Au12Ag3Ga [P4/mmm], neutral Au vacancy (site 3 of 5), 32-atom cell
functional: PBEsol
average DOS within approximately ±0.4 eV of the Fermi level: 0.317 states/eV per atom

Ag6Cu [R-3m], neutral Cu interstitial, 28-atom cell
functional: PBEsol
average DOS within approximately ±0.4 eV of the Fermi level: 0.260 states/eV per atom

Ti5Se4 [I4/m], Cr substituting for Ti (7-fold site), 1 in 15
functional: HSE06
average DOS within approximately ±0.4 eV of the Fermi level: 0.482 states/eV per atom

Ta₂MoZn [P4/mmm], neutral Zn_Ta, 32-site supercell
functional: HSEsol
average DOS within approximately ±0.4 eV of the Fermi level: 0.452 states/eV per atom

Sr₂Pt₄CuAl₃ [P-4m2], neutral V_Al (4-fold site), 30-site supercell
functional: LDA
average DOS within approximately ±0.4 eV of the Fermi level: 0.411 states/eV per atom

LaYAl2 [P4/mmm], Cd substituting for Al, 1 in 16
functional: HISS
average DOS within approximately ±0.4 eV of the Fermi level: 0.354 states/eV per atom

MgPt₂In [P4/mmm], Ag_Pt, 1 of 16 replaced
functional: optB88-vdW
average DOS within approximately ±0.4 eV of the Fermi level: 0.348 states/eV per atom

NbMo₂ReS₈ [Pmm2], neutral Nb_Mo (site 1 of 2), 24-site supercell
functional: rVV10
average DOS within approximately ±0.4 eV of the Fermi level: 0.343 states/eV per atom

ZrCo3Si2 [P6/mmm], Ga substituting for Si, 1 in 12
functional: vdW-DF2
average DOS within approximately ±0.4 eV of the Fermi level: 0.681 states/eV per atom

HfCrCo [Amm2], neutral V_Hf (next to 5 Co, 7 Cr and 4 Hf), 36-site supercell
functional: HSE06
average DOS within approximately ±0.4 eV of the Fermi level: 0.618 states/eV per atom

NaCl-type indium monotelluride, Pb_In, 1 of 16 replaced
functional: r²SCAN
average DOS within approximately ±0.4 eV of the Fermi level: 0.428 states/eV per atom

Ti2ZnAl [P4/mmm], neutral Al-on-Zn antisite, 32-atom cell
functional: r²SCAN
average DOS within approximately ±0.4 eV of the Fermi level: 0.867 states/eV per atom

BaZnGa [P-6m2], Si_Ga, 1 of 8 replaced
functional: MN15-L
average DOS within approximately ±0.4 eV of the Fermi level: 0.832 states/eV per atom

Mg₃Co₄Si₄ [I-43m], Cd_Mg, 1 of 12 replaced
functional: r²SCAN
average DOS within approximately ±0.4 eV of the Fermi level: 0.402 states/eV per atom

RuNiGaAl [Pmmm], neutral Ni_Al, 32-site supercell
functional: PBEsol
average DOS within approximately ±0.4 eV of the Fermi level: 0.372 states/eV per atom

ScPtGa [P-6m2], neutral B interstitial, 36-atom cell
functional: PBEsol
average DOS within approximately ±0.4 eV of the Fermi level: 0.516 states/eV per atom

NpSbSe [P4/nmm], neutral V_Sb, 24-site supercell
functional: PBEsol
average DOS within approximately ±0.4 eV of the Fermi level: 2.064 states/eV per atom
electron spin polarization in an energy window around EF: 90.83 %
net μ_spin per cell: 30.53 Bohr magnetons
maximum local spin moment: 3.525 Bohr magnetons

Sc₂NiAl₈ [P4/mmm], Zr_Sc, 1 of 8 replaced
functional: r2SCAN+SOC
average DOS within approximately ±0.4 eV of the Fermi level: 0.304 states/eV per atom

PtAg3 [I4/mmm], Cu substituting for Ag (site 1 of 2), 1 in 24
functional: HSE06
average DOS within approximately ±0.4 eV of the Fermi level: 0.222 states/eV per atom

Ti₅NiSb₃ [P6₃/mcm], Hf_Ti (8-fold site), 1 of 20 replaced
functional: PBEsol
average DOS within approximately ±0.4 eV of the Fermi level: 0.791 states/eV per atom

Ba4SrInAl5 [P-6m2]
functional: HSE06
average DOS within approximately ±0.4 eV of the Fermi level: 0.530 states/eV per atom

Rh₇Sn [Fm-3m], Sb_Sn, 1 of 4 replaced
functional: PBEsol
average DOS within approximately ±0.4 eV of the Fermi level: 1.093 states/eV per atom

Zr₄NiAg [P4/mcc]
functional: WC
average DOS within approximately ±0.4 eV of the Fermi level: 1.312 states/eV per atom

NbCo5Al4 [P4/mmm], Cu substituting for Co (site 2 of 3), 1 in 20
functional: r²SCAN
average DOS within approximately ±0.4 eV of the Fermi level: 0.416 states/eV per atom